Calculated properties

| formula | symmetry | system | method | result |
|---|---|---|---|---|
| MgFeO$_3$ (magnesium iron oxide) | R$\bar{3}$ | (0001) plane strained biaxially by +1.5% | PBE | lattice constant a 5.029 Å; lattice constant c 13.55 Å; density 4.303 g/cm³; mean distance to the nearest neighbour 1.934 Å; shortest distance from O to its first shell of neighbours 1.907 Å; longest distance from O to its first shell of neighbours 2.205 Å |
| Co-Pd-Ni compound Co$_5$PdNi | Cm | - | PBE | lattice constant a 8.428 Å; lattice constant b 2.554 Å; lattice constant c 7.571 Å; density 9.410 g/cm³; mean distance to the nearest neighbour 2.470 Å; β of the conventional cell 95.25 ° |
| Al$_4$TeSe$_2$S | P3 | - | PBE+D3(BJ) | lattice constant a 6.516 Å; lattice constant c 16.45 Å; density 3.503 g/cm³; mean distance to the nearest neighbour 2.431 Å; shortest distance from S to its first shell of neighbours 2.296 Å; longest distance from S to its first shell of neighbours 2.336 Å |
| Pb$_2$ZrTiO$_6$ (lead zirconium titanium oxide) | I4/m | (001) plane strained biaxially by -1.6% | PBEsol | lattice constant a 5.564 Å; lattice constant c 8.226 Å; density 8.470 g/cm³; mean distance to the nearest neighbour 2.097 Å; shortest distance from Zr to its first shell of neighbours 2.066 Å; longest distance from Zr to its first shell of neighbours 2.112 Å |